DFT results

Compound & Symmetry & Method & Volume per atom [Å3/atom] \\
\hline
LuCoC2 & Amm2 & r²SCAN & 11.3 \\
YTiSb & P4/nmm & r²SCAN+rVV10 & 23.2 \\
La2Pt5B2 & P4/mmm & LDA & 16.8 \\
MgGaAlSnO6 & Pna21 & r²SCAN & 10.7 \\
P15S2 & Pc & r²SCAN+D4 & 21.2 \\
LuY3Ti4O14 & R-3m & r²SCAN & 11.6 \\
Ho2ZrRe2Si3 & Cmcm & r²SCAN & 18.5 \\
Cs2K2PdTe2Cl2 & Pbam & r²SCAN+rVV10 & 32.9 \\
LaSiCN & I212121 & HSE06 & 13.7 \\
Li2Mg5Ti3O5N3F2 & P4/mmm & r²SCAN & 9.2 \\
Ca2IrGa3 & P63/mmc & r²SCAN & 18.8 \\
Sc3Hf6Ti3AsTe23 & P31m & r²SCAN & 32.5 \\